Simulation summary

Formula & Symmetry & Method & Elastic constant (C11) [GPa] & Elastic constant (C12) [GPa] & Elastic constant (C13) [GPa] & Elastic constant (C22) [GPa] & Elastic constant (C23) [GPa] & Elastic constant (C33) [GPa] \\
\hline
ZrTi$_{2}$Sb$_{3}$ & Pmc2$_{1}$ & DFT-r2SCAN & 147 & 62.8 & 67.8 & 128 & 62.2 & 134 \\